DFT results

compound  symmetry  functional  mean Sr Bader volume [Å^3]  mean Ga Bader volume [Å^3]  mean Bi Bader volume [Å^3]
Sr4GaBi  C2/c  DFT-r2SCAN  29.5  54.2  69.6